| compound | symmetry | functional | magnetic moment [μB/atom] |
|---|---|---|---|
| Sc3RhZn2 | Cmmm | r2SCAN | 0.00 |
| Cd2SnGeP4 | I-4 | r2SCAN+rVV10 | 0.00 |
| NbPd4Pt4 | I4/mmm | r2SCAN | 0.00 |
| ε-Cu3Sn | Pmmn | PBEsol | 0.00 |